First-principles data

lithium–niobium neutral-atom pair in isolation, for the lowest-energy unrestricted determinant found
functional: scalar-relativistic r2SCAN
net number of unpaired spins (0.8 Å apart): 0.00
net number of unpaired spins (0.9 Å apart): 0.00
net number of unpaired spins (1 Å apart): 0.00
net number of unpaired spins (1.1 Å apart): 0.00
net number of unpaired spins (1.2 Å apart): 0.00
net number of unpaired spins (1.3 Å apart): 2

ligand-exchange equilibrium [TeO(OH)$_{5}$]⁻ + C$_{2}$H$_{5}$NO$_{2}$ ⇌ [TeO(C$_{2}$H$_{4}$NO$_{2}$)(OH)$_{4}$]⁻ + H$_{2}$O in water, ligand, in any protonation state: glycinate
functional: ωB97M-V/C-PCM//B3LYP-D4 with no outer waters
remark: not checked against measurements, and ωB97M-V/SMD's mean absolute error on binding constants is 8.1 log units
log10 of the equilibrium constant at 25 °C: -1.6

C2/m β-Ga$_{2}$O$_{3}$ with 4.17% Ti-for-Ga substitution (1.6×10²¹ dopants per cm³), neutral dopants periodically arranged on C$_{s}$ sites with 6-fold oxygen coordination, undoped lattice constants from r2SCAN, SOC omitted
functional: r2SCAN meta-GGA
remark: not checked against measurements; dopant states pin the Fermi level, so the carrier count is an estimate
Fermi level above the conduction band edge (undoped host with as many electrons in rigid bands): 0.275 eV
density of states at the Fermi level (undoped host with as many electrons in rigid bands): 5.6e+20 per eV per cm³

gas-phase reaction MoO$_{2}$F$_{2}$ + HCOOH → MoO$_{2}$(HCOO)F + HF
functional: r2SCAN-D4//ωB97X-D3(BJ)
remark: the same calculation in ωB97M-V missed its lab check on transition metals' reaction enthalpies
reaction enthalpy at 298 K: 18.3 kJ/mol

gas-phase dissociative ionization e⁻ + IrCp(NCMe) → IrCp + MeCN⁺ + 2 e⁻, NCMe: acetonitrile
functional: B2GP-PLYP-D3(BJ)//ωB97X-D3(BJ)
remark: not checked against measurements
thermochemical threshold energy at 0 K: 13.97 eV

beta-gallium oxide, N$_{\mathrm{O}}$–H$_{\mathrm{i}}$, charge +1, spin 1/2, on the O site with 3 Ga at a mean 1.87 Å, about C1 symmetry, nucleus: Ga with 3 O at 1.83 to 1.87 Å and 1 N at 1.89 Å, 1.89 Å from the atom with the most spin
functional: HSE06 hybrid DFT
remark: this charge is never the stable one
quadrupole coupling eQVzz/h of ⁶⁹Ga: 15.3 MHz
field-gradient asymmetry η: 0.38
net spin on the atom (in its Voronoi cell): -0.001 electrons
net s spin on the atom (in its PAW sphere): -0.007 electrons
net p spin on the atom (in its PAW sphere): -0.010 electrons
net d spin on the atom (in its PAW sphere): 0.009 electrons

gas-phase dissociative ionization e⁻ + BMe2 → BMe⁺ + CH3 + 2 e⁻
functional: r2SCAN-D4//ωB97X-D3(BJ)
remark: not checked against measurements
thermochemical threshold energy at 0 K: 11.78 eV

amorphous HfO$_{2}$ film surface with an areal OH density of 6.7/nm², reaction O-[C3H9Si]* + Hf(OtBu)4 → O-Hf(OtBu)3* + [C3H9Si]OtBu (Hf(OtBu)4 = tetrakis(tert-butoxo)hafnium) at a full inhibitor layer of (dimethylamino)trimethylsilane (bound by SiMe3(NMe2) + H* → SiC3H9* + C2H7N; 2.5 per nm²), less one molecule per cell,, cell footprint 1.19 nm², gas pressure set to 10 Pa
functional: transition-state theory on rev-vdW-DF2//r2SCAN+rVV10
remark: not checked against measurements; an unconfirmed saddle; crowded by its periodic images; one patch of a glass that a learned potential made; with estimated vibrations
log10 of the rate constant of the reaction from the adsorbed state in s⁻¹ (250 °C): -10.5

adsorbed ZnCl$_{2}$ on bare Cu(111), molecular adsorbate, areal density 1.14 nm⁻²
functional: r2SCAN+rVV10
remark: at best metastable, as a reacted form is lower in r2SCAN+rVV10
shortest bond from adsorbate Zn to surface Cu: 2.43 Å
shortest bond from adsorbate Cl to surface Cu: 2.41 Å
largest change in Zn-Cl bond length on adsorption: 0.249 Å

diffusion of the Co vacancy along the coincidence interface of Si-terminated CoSi2(111) with Si-terminated 3C-SiC(111), lattices matched 9:13 by surface cells, in-plane rotation 13.9°, SiC lattice strained to fit by 1.5% and 1.5%
functional: DFT (PBEsol)
remark: the same calculation in r2SCAN missed its lab check; an idealized interface
segregation energy from the same defect in bulk CoSi2 (negative if bound): -0.81 eV

amorphous multicomponent oxide with In, Ga and Zn cations in a mole ratio of 4:2:3, O atom (bonded to 2 Ga and 1 Zn; 3.23 Å from the defect) at an O vacancy holding one H (charge +1; as H on metal; the missing O was bonded to 1 In, 1 Ga and 1 Zn; nearest metals Ga at 1.9 Å, Zn at 2.3 Å, In at 2.6 Å, Zn at 3.0 Å and In at 3.5 Å)
functional: r2SCAN meta-GGA
remark: such values missed their lab check; a learned potential made the glass
quadrupole coupling C_Q of ¹⁷O: 4.52 MHz
field-gradient asymmetry η: 0.37

F-terminated Si(100)-(2×1) (one F per dimer atom), etch step F2(g) → F (on a further Si) + F (on the site's neighbour Si and the site's own Si), with the surface's Si-Si (the named bond) parted (the first reaction of F2 near the Si-Si back bond of (*Ge)(*Si)(*SiF)SiF; Ge in place of one of the site's Si neighbours), periodic slab with a lateral area of 1.18 nm²
functional: r2SCAN+rVV10
remark: its k-points omit Γ, so the gap may be too wide
highest occupied level of the slab (before the step, relative to vacuum): -6.74 eV
lowest unoccupied level of the slab (before the step, relative to vacuum): -5.31 eV

dissociation of SeOCl$_{2}$⁻ into SeCl$_{2}$ and O⁻ in the gas phase
functional: ωB97M-V//ωB97X-D3(BJ)
remark: not checked against measurements
dissociation energy at 0 K: 4.92 eV

atomic Ni adsorbed on Al/Ni-terminated NiAl(110) precovered with 12.8 Al per nm², simulation cell of 0.94 nm² in the surface plane
functional: r2SCAN+rVV10//rev-vdW-DF2
remark: the same calculation in rev-vdW-DF2 missed its lab check on clean surfaces
formation energy (against Ni(s)): -1.17 eV
change in adsorption energy from the clean surface (positive if weaker): -2.37 eV

restructured amorphous InGaZnO$_{4}$ surface bearing OH groups following uptake of 5.2 HF per nm², lateral cell area of 1.16 nm²
functional: r2SCAN+rVV10
remark: a rebuilt layer, which a real surface needn't reach; one patch of a glass that a learned potential made
shift of the vacuum level from the unmodified surface (against the potential deep in the slab): 0.82 eV

reaction HCl + Ga(OH)$_{2}$(OGaF$_{2}$(H$_{2}$O))(H$_{2}$O) → GaF$_{2}$Cl(H$_{2}$O) + Ga(OH)$_{3}$(H$_{2}$O) in water, pure water as a continuum only, non-dissociated solutes at 1 mol/L
functional: ωB97M-V/SMD//B3LYP-D4
remark: checked against only a few measurements
Gibbs energy of reaction at 25 °C: -22.8 kJ/mol
electronic energy of reaction: -12.0 kJ/mol

LiNbO$_{3}$ (lithium niobate) (R3c), LiNbO$_{3}$ structure, sheared on the (11-20) plane in the [1-100] direction, all other stresses zero
functional: RPBE
remark: the same calculation in r2SCAN missed its lab check; the crystal gives way abruptly
ideal shear strength (first peak of the true stress): 4.57 GPa

Al-terminated γ-TiAl(110) with one Ti atom replaced by In at a depth of 1.3 Å, Miller indices in the 4-atom cell setting
functional: BEEF-vdW on rescaled rev-vdW-DF2 geometries
remark: the same calculation in rev-vdW-DF2 missed its lab check on pure metals
substitution energy (In taken from gaseous InH3 minus 3/2 H2, Ti returned to solid Ti): -1.59 eV
segregation energy (from the like site 4.2 Å deep, negative if this site is favored): -0.69 eV

surface-bound NH$_{2}$ on the (111) facet of molybdenum, simulation cell of 1.2 nm² in the surface plane
functional: r2SCAN+rVV10//rev-vdW-DF2
mean formation energy per adsorbate (0.8 per nm², against NH3(g) and H2(g)): -1.33 eV
mean formation energy per adsorbate (3.3 per nm², against NH3(g) and H2(g)): -1.33 eV
mean formation energy per adsorbate (5.8 per nm², against NH3(g) and H2(g)): -1.30 eV
mean formation energy per adsorbate (7.5 per nm², against NH3(g) and H2(g)): -1.24 eV
mean formation energy per adsorbate (9.2 per nm², against NH3(g) and H2(g)): -1.12 eV
mean formation energy per adsorbate (11.6 per nm², against NH3(g) and H2(g)): -0.91 eV

surface reaction TaH$_{2}$_ads + H_ads → TaH_ads + H$_{2}$_ads on Si-terminated TaSi$_{2}$(10-12)
functional: r2SCAN+rVV10//rev-vdW-DF2
remark: this method puts whole depositions too far uphill; the surface itself rearranges
reaction energy (each species adsorbed separately): 1.05 eV

the gas-phase dissociative electron attachment e⁻ + MoOCl(NEt2) → MoO(NEt2)⁻ + Cl
functional: B2GP-PLYP-D3(BJ)//ωB97X-D3(BJ)
remark: not checked against measurements; a ground state's spin is unsure; spin-contaminated
thermochemical threshold energy at 0 K: 3.79 eV

intermediate in the aqueous cleavage of the Si-O bond of Si(CH2Cl)(OH)2-OSiH3 (a cluster model of a low-k film or a silane's monolayer) by OH⁻, 3 further explicit waters, etchant at 1 mol/L, associative path; at this point: adduct
functional: B3LYP-D4/C-PCM
Si-O distance (bond to the leaving group): 1.801 Å

gas-phase reaction Si(OMe)3(OCH2CF3) → Si(OMe)3 + OCH2CF3
functional: CCSD(T)//PBE0-D3(BJ)
remark: not checked against measurements
bond dissociation enthalpy at 298 K: 537.0 kJ/mol

oxidation of the Ge-Si bond in the SiGe cluster model GeH(SiH$_{3}$)F-SiH$_{3}$ by aqueous peracetic acid, microsolvated by 3 additional H2O, c(etchant) = 1 mol/L, oxidation in multiple steps
functional: ωB97M-V/C-PCM//B3LYP-D4
remark: this method missed its lab check; the change with temperature is unreliable; ωB97M-V's barriers for Ge and SiGe are far above those from measured etch rates
log10 of the Eyring rate per bond in s⁻¹ (80 °C, 1 mol/L of etchant): -2.8

H-containing amorphous SiBCN (8 at.% H, simulated as Si$_{28}$B$_{24}$N$_{54}$C$_{8}$H$_{10}$), reaction Si-N + NH3 → Si-NH2 + H-N of one molecule with one Si-N bond, attack on Si bonded to 4 N, cleaving one typical 1.75 Å bond to N that links 3 Si, at 99° and 125° to that bond
functional: r2SCAN on r2SCAN+rVV10 geometries
remark: not checked against measurements; the glass is a bond-switching model; this glass's gap and easiest reactions may be those of defects
energy of the molecule beside the bond before it reacts (relative to the free gas and the empty glass): -0.39 eV

reaction P2* → 2 P* on Ni-terminated δ-Ni2Si(100) (axes b < a < c)
functional: RPBE//rev-vdW-DF2
remark: the saddle has no imaginary mode on a rigid slab; the barrier may be too low, as DFT didn't follow the whole path
activation barrier from the adsorbed reactant: 0.16 eV

gaseous MgI2, name: magnesium diiodide
functional: ωB97X-D3(BJ)
Mg-I distance (center to ligand): 2.503 Å
I-Mg-I angle: 180 degrees

the gas-phase protolysis IrCp(CO)2 + HCOOH → Ir(HCOO)(CO)2 + CpH
functional: r2SCAN-D4//ωB97X-D3(BJ)
remark: the same calculation in ωB97M-V missed its lab check on transition metals' reaction enthalpies
reaction enthalpy at 298 K: 52.7 kJ/mol

an isolated pair of neutral C and Sb atoms, lowest electronic state found, relative to the separate atoms
functional: scalar-relativistic ωB97M-V
remark: not checked against measurements
interaction energy (1.1 Å apart): 34.52 eV
interaction energy (1.2 Å apart): 20.44 eV
interaction energy (1.3 Å apart): 10.98 eV
interaction energy (1.4 Å apart): 4.805 eV
interaction energy (1.5 Å apart): 0.936 eV
interaction energy (1.6 Å apart): -1.339 eV

the reaction CH3I* → CH3* + I* on Ni(111)
functional: rev-vdW-DF2
remark: not checked against measurements
reaction energy (each species adsorbed separately): -1.48 eV

α-cristobalite SiO2(101) with 2.4 OSiMe3 and 2.4 OH per nm², etch step (*O)Si(CH3)3 + H2O(g) → (*O)Si(CH3)2(OH) + CH4(g) (H2O replacing CH3), 1.63 nm² cell
functional: transition-state theory on rev-vdW-DF2//r2SCAN+rVV10
remark: r2SCAN+rVV10 missed its lab check on barriers
log10 of the rate of crossing the barrier in s⁻¹ (from the gas at 1 Torr, per free site, 250 °C): -12.6
log10 of the rate of crossing the barrier in s⁻¹ (from the gas at 1 Torr, per free site, 600 °C): -6.7
log10 of the rate constant of crossing the barrier in s⁻¹ (from the adsorbed state, 25 °C): -23.8
log10 of the rate constant of crossing the barrier in s⁻¹ (from the adsorbed state, 250 °C): -8.2
log10 of the rate constant of crossing the barrier in s⁻¹ (from the adsorbed state, 600 °C): 0.1

a free-standing (-101) film of 6 cation layers cut from monoclinic (P21/c) ZrO2, bare
functional: one-shot HSE06 on r2SCAN+rVV10 orbitals and geometries
remark: not checked against measurements
surface energy (mean of both faces): 1.31 J/m2
energy relative to the bulk monoclinic (P21/c) phase: 483.1 meV per cation